Computed values

orthorhombic TiNiGePb (#31) by PET-OMat-S (machine-learned potential) -> volume 19 Å³ per atom
trigonal InGa2BN4 (#156) by PBE -> mean electron mass 0.19 electron masses
Ga3Se2S, sheet by PBEsol -> calculated band gap 1.9 eV
BN, isolated sheet by PBE -> ionization potential 5.8 eV